Computed values

Calculations on TiPt<sub>2</sub>Se<sub>4</sub>Te<sub>2</sub> (P-3m1) ([11-20] axis strained by +2%, remaining dimensions unchanged) with r2SCAN+D3(BJ) yield a mean distance to the nearest neighbour of 2.585 Å, a shortest distance from Pt to its first shell of neighbours of 2.549 Å and a longest distance from Pt to its first shell of neighbours of 2.635 Å. Calculations on Ge2Si (P3m1) with HSEsol yield a calculated band gap of 1.01 eV. With r2SCAN, we obtain for LuY2N3 (Imm2) an energy of formation of -1.72 eV/atom. Calculations on KTlI<sub>2</sub> (R3m) with SG4 yield a calculated band gap of 2.73 eV. With r2SCAN, we obtain for Ca<sub>2</sub>SiTe<sub>4</sub> (I-42m) a density of 3.483 g/cm³, a mean distance to the nearest neighbour of 2.678 Å, a lattice constant a of 7.627 Å, a lattice constant c of 10.14 Å and a mean distance from the Ca site to its 4 nearest neighbours of 3.073 Å. With HSE06, we obtain for HfNb2N (P4/nmm) (+3% biaxial strain in the (001) plane, other dimensions held) a calculated band gap of 0.00 eV. Calculations on CaAlAs (I4/mmm) with HSE06 (remark: without LO-TO splitting) yield a top optical phonon of 255 cm-1. With PBEsol, we obtain for BaCuInSn<sub>2</sub> (Imm2) (remark: without LO-TO splitting) a top optical phonon of 178 cm-1. With optB88-vdW, we obtain for K<sub>2</sub>CdSnS<sub>4</sub> (I-4) (remark: doubtful: the cell is unstable against strain in DFT) an elastic constant C11 of 58.57 GPa, an elastic constant C12 of 22.15 GPa, an elastic constant C13 of 19.05 GPa, an elastic constant C33 of 21.86 GPa and an elastic constant C44 of 9.77 GPa. Calculations on Ti7MnGe4 (C2/m) with r2SCAN yield a density of states within about 0.4 eV of the Fermi level of 0.694 states/eV per atom and a highest zone-centre vibration of the computed cell of 370.4 cm⁻¹. Calculations on Au3Hg2 (I4/mmm) with r2SCAN yield a volume of 19.1 Å³/atom. Calculations on LiTlS (P3m1) (+1.12% shear deformation between [0001] and [1-100]) with r2SCAN yield a static permittivity of 12.8.